First-principles data

At the MEAM (force field) level, palladium in Fm-3m (-0.75% isotropic strain within the (111) plane) shows an energy relative to the unstrained cell of 1.564 meV/atom and a mean in-plane stress, positive in tension of -2.330 GPa.
At the HSE06 level, Hf3Pd in P4/mmm shows a volume of 20.2 Å³/atom.
At the PBEsol level, Ti2Ge5C7 in R3m (+1.2% isotropic strain within the (0001) plane) (remark: without LO-TO splitting) shows a top optical phonon of 754 cm-1.
At the HSE06 level, W3MoC2Si2 in P3m1 shows a density of states within about 0.2 eV of the Fermi level of 0.413 states/eV per atom.